| formula | system | functional | remark | continuum solvation correction ΔΔG_solv to the free-energy barrier at 25 °C [kJ/mol] | zero-point vibrational energy (ZPVE) contribution to the Gibbs energy of activation at 25 °C [kJ/mol] | thermal enthalpy correction to ΔG‡ (excluding ZPE) at 25 °C [kJ/mol] | entropic contribution (−TΔS‡) to the Gibbs free energy of activation at 25 °C [kJ/mol] |
|---|---|---|---|---|---|---|---|
| hydrolytic cleavage of the scandium–oxygen bond of the Sc2O3 model compound Sc(OH)F(H2O)-OSc(OH)2(H2O) by H3O⁺ in aqueous acid | 3 further explicit waters, etchant at 1 mol/L, hydrolysis | ωB97M-V/SMD//B3LYP-D4 | this method missed its lab check; the metal has fewer neighbors than in many solids, so may react far more easily than its film; the metal may hold too few waters; ωB97M-V's barriers on metals are below measured ones; forms with a further bridge, which can be much lower, were left out | 1.0 | -2.7 | -2.8 | 3.9 |
| the aqueous cleavage of the Si-O bond of Si(OSiH3)3-OH (a cluster model of SiO2) by HO2⁻ (keeping its O-O bond) | 3 further explicit waters, etchant at 1 mol/L, associative path | ωB97M-V/SMD//B3LYP-D4 | this method missed its lab check | -3.1 | -5.0 | -0.7 | 1.8 |